According to PET-OMat-S (machine-learned potential), InAu3AgY (R3m) (remark: doubtful: the cell and its end members may not have kept one structure) has an energy of mixing from YAg4In and YAu4In in the F-43m structure of -22.51 meV/atom.
At the PBEsol level, YAg3AuIn (R3m) (remark: doubtful: it includes the strain energy of another functional's geometry) shows an energy of mixing from YAg4In and YAu4In in the F-43m structure of -22.22 meV/atom.